SevenNet-l3i5 (machine-learned potential) gives MgBeZn2O4 (I-42m) a lowest zone-center optical phonon frequency (negative if imaginary) of 162.7 cm⁻¹.

PBEsol predicts that tetragonal Ni4Cu3 (I4/mmm, #139) has a lowest zone-center optical phonon frequency (negative if imaginary) of 87.62 cm⁻¹.

PBEsol predicts that tetragonal MnGaSi (I4/mmm, #139) has a lowest zone-center optical phonon frequency (negative if imaginary) of 83.02 cm⁻¹.

PET-OMat-S (machine-learned potential) gives Ta4GeSi (P4/mcc) a lowest zone-center optical phonon frequency (negative if imaginary) of 97.37 cm⁻¹.